DFT-r2SCAN gives FePd₂Pt₉ intermetallic in P4/mmm, #123 (remark: metallic, and in good metals electrons carry most of the heat) a B/G ratio of 3.18, a longitudinal wave speed c_L of 4.34 km s⁻¹, a S-wave velocity V_S of 2.04 km s⁻¹, a mean sound speed of 2.30 km s⁻¹, a Debye temperature of 277 K and a minimum lattice thermal conductivity κ_min of 0.77 W/mK. DFT-r2SCAN gives Sc5NiZn4 in P4/mmm (remark: metallic, and in good metals electrons carry most of the heat) a B/G ratio of 1.82, a longitudinal wave speed c_L of 5.48 km s⁻¹, a S-wave velocity V_S of 3.09 km s⁻¹, a mean sound speed of 3.44 km s⁻¹, a Debye temperature of 391 K and a minimum lattice thermal conductivity κ_min of 0.95 W/mK. r2SCAN+rVV10 gives Ta₂WSeS₅ in Cm, #8 (remark: metallic, and in good metals electrons carry most of the heat) a B/G ratio of 1.55, a longitudinal wave speed c_L of 3.71 km s⁻¹, a S-wave velocity V_S of 2.19 km s⁻¹, a mean sound speed of 2.42 km s⁻¹, a Debye temperature of 268 K and a minimum lattice thermal conductivity κ_min of 0.62 W/mK. DFT-r2SCAN predicts that RbVO₂(SeO₄)·3H₂O in P2₁, #4 has a B/G ratio of 1.84, a longitudinal wave speed c_L of 4.28 km s⁻¹, a S-wave velocity V_S of 2.40 km s⁻¹, a mean sound speed of 2.67 km s⁻¹, a Debye temperature of 353 K and a minimum lattice thermal conductivity κ_min of 0.99 W/mK.